According to PBEsol, Mn2In2N3Cl3 (P-6m2, hexagonal) has a density of states within about 0.2 eV of the Fermi energy of 0.178 states/eV per atom, a spin polarization P close to the Fermi level of 67.57 % and a max. atomic spin moment ms of 3.846 μ_B.
According to PBEsol, HfPbO2S (P4/mmm, tetragonal) (lattice parameters set to BaHfO2S values) (remark: doubtful) has a directionally averaged hole effective mass (harmonic mean) of 0.384 m₀.